DFT results

Na2TcFCl5 [I4mm] by WC => density of states within about 0.2 eV of the Fermi energy 1.110 states/eV per atom
Hf2InSi2 [Immm, #71], using the Hf2AlSi2 cell parameters by DFT-PBEsol => density of states within about 0.2 eV of the Fermi energy 0.366 states/eV per atom